Simulation summary

| Formula | Space group | Case | Theory | Remark | Result |
|---|---|---|---|---|---|
| TaTi3Si4 | Pmmm | neutral Ti vacancy (site 1 of 3), 32-atom cell | r²SCAN | - | DOS within ~0.4 eV of EF 0.528 states/eV per atom |
| Si6C5Ge | Pmm2 | - | r²SCAN | - | DOS within ~0.4 eV of EF 0.077 states/eV per atom |
| S4TaZr | P2/m, no. 10 | neutral tantalum vacancy (V_{Ta}), 24-atom cell | r2SCAN+D3(BJ) | - | DOS within ~0.4 eV of EF 0.224 states/eV per atom |
| MoS2Se2Ti | P3m1, no. 156 | - | r²SCAN | - | DOS within ~0.4 eV of EF 0.200 states/eV per atom |
| C2NZr3 | P-31m, no. 162 | - | PBE+rVV10L | - | DOS within ~0.4 eV of EF 0.333 states/eV per atom |
| MoS4Ti | P-6m2, no. 187 | neutral molybdenum vacancy (V_{Mo}), 24-atom cell | PBE+D3(BJ) | doubtful | DOS within ~0.4 eV of EF 0.536 states/eV per atom |
| As3Fe4Li4P | Amm2, no. 38 | gold substituting for lithium (Au_{Li}) (next to 5 As and 4 Fe), 12.5% Au | LDA | - | DOS within ~0.4 eV of EF 0.575 states/eV per atom |
| HfSeTe | P-6m2, no. 187 | tantalum substituting for hafnium (Ta_{Hf}) (next to 6 Te), 25% Ta | r²SCAN | - | DOS within ~0.4 eV of EF 0.426 states/eV per atom |
| Hf2N3Sc | Immm, no. 71 | - | GGA-PBEsol | - | DOS within ~0.4 eV of EF 0.244 states/eV per atom; intraband plasma frequency ωp (isotropic average) 7.415 eV; ρ0λ averaged over transport directions 9.055 10⁻¹⁶ Ω m²; formation energy referenced to the Fm-3m phases of HfN and ScN -66.89 meV atom⁻¹ |
| MoRuSi2 | Pmm2, no. 25 | - | LAK | - | DOS within ~0.4 eV of EF 0.358 states/eV per atom |
| Al4CoMn4Ni3Si4 | P-43m, no. 215 | - | GGA-PBEsol | - | DOS within ~0.4 eV of EF 0.475 states/eV per atom |
| Ge4Ni7PdSi4 | Pm, no. 6 | - | GGA-PBEsol | - | DOS within ~0.4 eV of EF 0.294 states/eV per atom |
| Co7Cu3 | Amm2, no. 38 | - | LDA | - | DOS within ~0.4 eV of EF 1.015 states/eV per atom; electron spin polarization in an energy window around EF -48.39 %; largest single-site spin moment (m_max) 1.531 μB |
| Ge3Si7VW4 | Cm, no. 8 | - | GGA-PBEsol | doubtful: the average over energy may be far from the value at the Fermi level itself, and can even change the other way | DOS within ~0.4 eV of EF 0.246 states/eV per atom |
| BaNb2O6Pb | Fm-3m, no. 225 | - | GGA-PBE | - | DOS within ~0.4 eV of EF 0.285 states/eV per atom |
| S2SnTe2Zr | P3m1, no. 156 | neutral antisite tin on the sulfur sublattice (Sn_{S}) (next to 3 Zr), 24-atom cell | PBE+D3(BJ) | - | DOS within ~0.4 eV of EF 0.459 states/eV per atom |